compound & case & theory & remark & hopping barrier within the (0 0 1) plane [eV] \\
\hline
4H-SiC & diffusion of interstitial H, -1 charge state & HSE & this method missed its lab check & 2.50 \\